Calculated properties

* InTaCl3 [R-3, rhombohedral]: r2SCAN with spin-orbit coupling bandgap computed using r2SCAN with SOC 0.70 eV
* Ge2SiAs2 [C2/m, monoclinic]: r2SCAN0 E_f -0.04 eV atom⁻¹
* Re2IrAl2 [I4/mmm, tetragonal], gap: HSE06: PBEsol, with independent particles thickness giving an optical density (OD) of 3 at a wavelength of 193 nm 46 nm, n (film, λ = 193 nm) 1.93, k (film, λ = 193 nm) 2.30
* ZnSc8Hf3Zr4N16 [R3m, rhombohedral]: r²SCAN K0 233 GPa
* Ag2Sn2Te3 [R-3m, rhombohedral]: HSE06+D3 average volume per atom 27.2 Å3/atom
* MgCoB4 [Cmmm]: r²SCAN E_f -0.24 eV atom⁻¹
* ZnNiMn2O6 [R3, rhombohedral]: r2SCAN+U average volume per atom 9.6 Å3/atom
* Ba4Ni3O9 [P321, trigonal], temperature: 300: Boltzmann equation in PET-OMat, on a structure that the potential relaxed and DFT didn't coherence (tunnelling) conductivity normalised to total κL at 300 K (BTE, MLIP force constants) 37.82 %, fraction of the scattering of heat-carrying phonons arising from four-phonon (4ph) processes at 300 K in a Boltzmann transport calculation with a machine learning interatomic potential (MLIP) 6.8 %, Λ at κ_cum/κL = 0.5 (MLP-based phonon BTE, 300 K) 14.1 nm, lattice thermal conductivity κa at 300 K (Boltzmann transport, ML potential) 0.94 W m⁻¹ K⁻¹, κL along b at 300 K (BTE, MLIP) 0.94 W m⁻¹ K⁻¹, c-axis lattice thermal conductivity at 300 K from the Boltzmann transport equation with a machine-learned potential 1.64 W m⁻¹ K⁻¹